Simulation summary

When the reaction O-Hf(C5H5)(NMe2)2* + H → O-Hf(C5H5)(NMe2)* + HNMe2 (ligand's removal by a hydrogen atom; following O-H* + HfCp(NMe2)3 → O-Hf(C5H5)(NMe2)2* + HNMe2; the grafted Hf is bonded to one O of the surface) on hydroxylated α-cristobalite SiO2(101) with 4.9 single silanols per nm² (1.63 nm² cell) is calculated with rev-vdW-DF2//r2SCAN+rVV10 (remark: not checked against measurements; other bonds change too), the net reaction energy including product desorption, from separated reactants to separated products is -0.44 eV, the energy of the adsorbed products relative to the separated reactants, before desorption is -1.48 eV and the energy needed to release the adsorbed product into the gas phase is 1.04 eV.
When the reaction BN* → B* + N* on Ru(10-15) is calculated with optB88-vdW//rev-vdW-DF2 (remark: not checked against measurements), the reaction energy with each species adsorbed separately is 0.20 eV.
When decomposition of surface-bound CH3C(C)CCH3 to CH3C(C)CCH2* and H* on Ru/Si-terminated CsCl-type RuSi (110) is calculated with r2SCAN+rVV10//rev-vdW-DF2 (remark: not checked against measurements), the reaction energy with each species adsorbed separately is 0.25 eV.
When the reaction Mo(N(CH3)2)4* → Mo(N(CH3)2)3* + N(CH3)2* on Si-terminated hexagonal MoSi2(10-11) is calculated with r2SCAN+rVV10//rev-vdW-DF2 (remark: this method puts whole depositions too far uphill), the reaction energy with each species adsorbed separately is -1.71 eV.